Computed values

Q: What does DFT-PBE give for Ni2Si (Fm-3m, No. 225)?
A: The DOS within ~0.2 eV of E_F is 0.709 states/eV per atom and the average Fermi velocity is 4.295 10⁵ m/s.

Q: What does DFT-PBE give for NbMoCr2N2(110) (P4mm, No. 99) (4.2 Å slab) (remark: doubtful)?
A: The DOS within ~0.2 eV of E_F is 0.981 states/eV per atom.

Q: What does DFT (LDA) give for a (0001) film of Pt2Ni (about 13 Å thick ({111} on the underlying cubic axes), with Pd for the outermost Pt)?
A: The DOS within ~0.2 eV of E_F is 1.723 states/eV per atom, the spin polarisation in the vicinity of the Fermi level is -59.15 % and the largest atomic spin magnetic moment is 0.888 Bohr magnetons.

Task: estimate the DFT (r2SCAN) result for eta-AuSn4(001) (Ccce, No. 68) (13.1 Å slab).
Answer: DOS within ~0.2 eV of E_F 0.477 states/eV per atom

Q: What does rev-vdW-DF2 give for a two-dimensional structure of 3R-NbS2 (5-layer-thick film)?
A: The DOS within ~0.2 eV of E_F is 0.924 states/eV per atom.

Q: What does DFT (LDA) give for tetragonal WSi2(001) (I4/mmm, No. 139) (15.6 Å slab)?
A: The DOS within ~0.2 eV of E_F is 0.378 states/eV per atom.

Q: What does DFT-PBE give for Sr2CuO2Br2 (I4/mmm, No. 139)?
A: The DOS within ~0.2 eV of E_F is 0.125 states/eV per atom.

Task: estimate the DFT-PBEsol result for δ-WN (P-6m2).
Answer: DOS within ~0.2 eV of E_F 0.512 states/eV per atom and average Fermi velocity 7.066 10⁵ m/s

Task: estimate the DFT-PBEsol result for B1 TaC.
Answer: DOS within ~0.2 eV of E_F 0.321 states/eV per atom and average Fermi velocity 9.427 10⁵ m/s

Q: What does DFT-PBE give for PdNiGeSi(100) (Pmn21, No. 31) (6.7 Å slab)?
A: The DOS within ~0.2 eV of E_F is 0.414 states/eV per atom.

Task: estimate the PW91 result for the (111) surface of delta-TiH2 (Fm-3m) (7.7 Å film).
Answer: DOS within ~0.2 eV of E_F 0.765 states/eV per atom

Task: estimate the DFT (r2SCAN) result for Hf2ZrCN(11-20) (R3m, No. 160) (9.7 Å slab).
Answer: DOS within ~0.2 eV of E_F 0.663 states/eV per atom

Q: What does PW91 give for BaCuCoAs2 (I-4m2, No. 119)?
A: The DOS within ~0.2 eV of E_F is 0.814 states/eV per atom, the spin polarisation in the vicinity of the Fermi level is -28.47 % and the largest atomic spin magnetic moment is 0.871 Bohr magnetons.

Task: estimate the DFT-PBEsol result for WP(110) (I41md, No. 109) (4.5 Å slab).
Answer: DOS within ~0.2 eV of E_F 0.621 states/eV per atom

Task: estimate the DFT (LDA) result for Ga2PSb (P3m1, No. 156).
Answer: DOS within ~0.2 eV of E_F 0.051 states/eV per atom

Task: estimate the DFT-PBE result for a (010) surface slab of FeSb2 (~13 Å thick).
Answer: DOS within ~0.2 eV of E_F 0.824 states/eV per atom, spin polarisation in the vicinity of the Fermi level -28.22 % and largest atomic spin magnetic moment 1.979 Bohr magnetons